First-principles data

## (213)-oriented VAl3 surface [I4/mmm, No. 139], outer planes as cut: Al/V/Al/Al at depths of 0.0/0.4/0.7/1.1 Å, axes: 3.8 × 3.8 × 8.3 Å
rev-vdW-DF2 results
remark: not checked against measurements
surface energy γ (at mid-range chemical potentials): 2.06 J/m2
surface energy γ (Al-poor limit): 2.03 J/m2
surface energy γ (Al-rich limit): 2.09 J/m2

## a free-standing (110) film of 8 cation layers cut from monoclinic (P21/c) ZrO2, at +1.5% biaxial strain, bare
HSE06 on r2SCAN+rVV10 geometries results
remark: not checked against measurements
surface energy γ (mean of both faces, relative to the equally strained crystal): 1.33 J/m2
energy with respect to strain-free monoclinic bulk (P21/c): 426.2 meV per cation
relative energy of the identically strained bulk counterpart (unstrained monoclinic P21/c bulk taken as zero): 13.6 meV per cation
absolute vacuum-level difference between the two surfaces: 0.00 eV

## m-Hf0.5Zr0.5O2 (-101) slab in vacuum (P21/c, 8 cation layers), Hf and Zr in alternate planes, with 1 × (O replaced by 2 Cl) on each face per 35 Å² cell
r2SCAN on r2SCAN+rVV10 geometries results
remark: not checked against measurements
surface energy γ (mean of both faces, relative to the crystal and free HCl and H2O at 0 K): 0.54 J/m2
energy above the monoclinic bulk (space group P21/c), with HCl and H2O referenced to the free molecules at 0 K: 146.9 meV per cation
formation energy of the Cl-substituted slab from the clean slab and HCl with loss of H2O, per O replaced by 2 Cl (negative if favourable): -2.166 eV
absolute vacuum-level difference between the two surfaces: 0.00 eV

## free-standing (110) film of 5 cation layers cut from zinc blende (F-43m) ZnO, indexed on a 4.5 × 4.5 × 4.5 Å cell, bare
LDA on r2SCAN+rVV10 geometries results
remark: not checked against measurements
surface energy γ (mean of both faces): 1.20 J/m2
total energy minus that of bulk wurtzite (B4, P63mc): 452.5 meV per cation
energy of the crystal that it was cut from relative to the bulk wurtzite (P63mc) phase: 13.2 meV per cation
absolute vacuum-level difference between the two surfaces: 0.00 eV

## free-standing cubic (P-43m) HfO2(111) slab with 5 cation layers, at -3% biaxial strain, bare, held to its symmetry
LDA on r2SCAN+rVV10 geometries results
remark: not checked against measurements; keeps its phase only while its symmetry is held
surface energy γ (mean of both faces, relative to the equally strained crystal): 1.16 J/m2
energy with respect to strain-free monoclinic bulk (P21/c): 456.5 meV per cation
ΔE_vac (P+ surface minus P− surface): -0.53 eV

## Mo3Al [Pm-3n], (100) surface, outer planes as cut: Mo/AlMo2/Mo/AlMo2 at depths of 0.0/1.2/2.5/3.7 Å
optB88-vdW//rev-vdW-DF2 results
remark: not checked against measurements
surface energy γ (at mid-range chemical potentials): 3.07 J/m2

## unsupported (001) slab of rutile TiO2 (space group P42/mnm) containing 3 cation layers, bare, held to its symmetry
one-shot HSE06 on r2SCAN+rVV10 orbitals and geometries results
remark: not checked against measurements; keeps its phase only while its symmetry is held
surface energy γ (mean of both faces): 2.15 J/m2

## freestanding (10-10)-oriented film of wurtzite GaN (P63mc, 7 cation layers thick), bare
LDA on r2SCAN+rVV10 geometries results
remark: not checked against measurements
surface energy γ (mean of both faces): 1.91 J/m2
total energy minus that of bulk wurtzite (B4, P63mc): 281.5 meV per cation
absolute vacuum-level difference between the two surfaces: 0.00 eV

## IrSi [Pnma], (101) surface, outer planes as cut: Si/Si/Si/Si at depths of 0.0/0.5/1.5/2.1 Å, axes: 5.6 × 3.3 × 6.3 Å
RPBE//rev-vdW-DF2 results
remark: not checked against measurements; the surface reconstructs far from this termination
surface energy γ (at mid-range chemical potentials): 2.73 J/m2

## (10-10)-oriented Ti5Si3 surface [P6_3/mcm, No. 193], outer planes as cut: Ti2Si2/Ti2/Ti2/Si2 at depths of 0.0/1.6/2.2/2.5 Å
optB88-vdW//rev-vdW-DF2 results
remark: not checked against measurements
surface energy γ (at mid-range chemical potentials): 2.29 J/m2

## (100)-oriented Pt2Si surface [I4/mmm, No. 139], axes: 4.0 × 4.0 × 6.0 Å
RPBE//rev-vdW-DF2 results
remark: not checked against measurements
surface energy γ: 1.28 J/m2

## a free-standing (001) film of 6 cation layers cut from θ (C2/m) Al2O3, indexed on a 11.8 × 2.9 × 5.6 Å cell, 2×1 cell, with 1 × (O replaced by 2 Cl) on each face per 34 Å² cell
PBEsol on r2SCAN+rVV10 geometries results
remark: not checked against measurements
surface energy γ (mean of both faces, relative to the crystal and free HCl and H2O at 0 K): 1.06 J/m2
energy relative to the bulk α (corundum, R-3c) phase and free HCl and H2O at 0 K: 282.5 meV per cation
energy of the crystal that it was cut from relative to the bulk α (corundum, R-3c) phase: 94.7 meV per cation
formation energy of the Cl-substituted slab from the clean slab and HCl with loss of H2O, per O replaced by 2 Cl (negative if favourable): -2.764 eV
absolute vacuum-level difference between the two surfaces: 0.00 eV

## TiSi [Pnma], (110) surface, outer planes as cut: Si/Ti/Ti/Si at depths of 0.0/0.4/0.9/1.3 Å, axes: 6.5 × 3.6 × 5.0 Å
optB88-vdW//rev-vdW-DF2 results
remark: not checked against measurements
surface energy γ: 1.94 J/m2

## CoSi2, (132) surface, fluorite structure, unreconstructed, terrace ending in a whole Si-Co-Si layer, vicinal to (111), third lowest-energy edge termination in PBEsol at midway chemical potentials, whose least coordinated atom is Co with 4 neighbours, with 1 fewer Si atom per period than the crystal and its terraces would have
r2SCAN+rVV10 on rescaled PBEsol geometries results
remark: not checked against measurements
surface energy γ (chemical potentials midway between the pure elements' limits): 2.49 J/m2

## unsupported (110) slab of rutile SnO2 (space group P42/mnm) containing 4 cation layers, at +2% biaxial strain, bare
r2SCAN on r2SCAN+rVV10 geometries results
remark: not checked against measurements
surface energy γ (mean of both faces, relative to the equally strained crystal): 1.30 J/m2
energy relative to the bulk rutile (P42/mnm) phase without strain: 489.6 meV per cation
energy of the equally strained crystal that it was cut from relative to the bulk rutile (P42/mnm) phase without strain: 37.6 meV per cation
absolute vacuum-level difference between the two surfaces: 0.00 eV

## (011)-oriented RhSi surface [Pnma, No. 62], outer planes as cut: Si2/Si2/Rh2/Rh2 at depths of 0.0/1.1/1.8/2.1 Å, axes: 5.6 × 3.1 × 6.4 Å
r2SCAN+rVV10//rev-vdW-DF2 results
remark: not checked against measurements
surface energy γ (at mid-range chemical potentials): 2.31 J/m2